Computed values

calcium uranium nitride Ca3UN4 (space group I4/mmm)
functional: TASK
theoretical band gap: 1.84 eV

niobium palladium selenide NbPd15Se32 (space group P1)
functional: r2SCAN
largest atomic moment: 0.59 μB
magnetisation: 0.00 T
size of the spin polarisation at Fermi level: 0.00 %
lead of parallel spins over the best other order: -4 meV per magnetic atom

CdZn4Se4S (space group Imm2), V_Se (q = 0), Se-rich regime
functional: HSE06
formation energy: 3.53 eV

SrGa2B2O7 (space group Cmcm)
functional: HSE06
theoretical least direct gap: 6.12 eV
density: 4.25 g/cm³
energy above competing phases: 2 meV/atom